Computed values

Calculations on the reaction HMe-amd* → Me-amd* + H* on Si-terminated MnP-type RhSi(011) (axes b < a < c) (HMe-amd: N,N'-dimethylacetamidine, Me-amd: N,N'-dimethylacetamidinate) with rev-vdW-DF2 yield a N-H distance in the transition state (breaking bond) of 1.44 Å, a magnitude of the transition state's imaginary frequency (rigid slab) of 1037 cm-1, a net Bader charge on the adsorbate in the transition state of -0.39 e and a zero-point correction to the forward barrier of -0.19 eV.
With rev-vdW-DF2, we obtain for the decomposition of surface-bound NH3 to surface-bound NH2 and H on Rh(111) with 3.0 coadsorbed CH2CHCH2 per nm² (supercell area of 1.01 nm²) a N-H distance in the transition state (breaking bond) of 1.64 Å, a magnitude of the transition state's imaginary frequency (rigid slab) of 908 cm-1, a net Bader charge on the adsorbate in the transition state of -0.21 e and a zero-point correction to the forward barrier of -0.30 eV.
Calculations on the reaction NH2NH* → NH2N* + H* on W(110) with rev-vdW-DF2 yield a N-H distance in the transition state (breaking bond) of 1.40 Å, a magnitude of the transition state's imaginary frequency (rigid slab) of 1328 cm-1, a net Bader charge on the adsorbate in the transition state of -0.76 e and a zero-point correction to the forward barrier of -0.20 eV.
Calculations on the reaction NH3* + I* → NH2* + HI* on Al-terminated θ-CuAl2(001) with rev-vdW-DF2 (remark: the barrier may be too low, as DFT didn't follow the whole path) yield a N-H distance in the transition state (breaking bond) of 3.70 Å, a H-I distance in the transition state (forming bond) of 1.64 Å, a magnitude of the transition state's imaginary frequency (rigid slab) of 94 cm-1, a net Bader charge on the adsorbate in the transition state of -0.82 e and a zero-point correction to the forward barrier of -0.23 eV.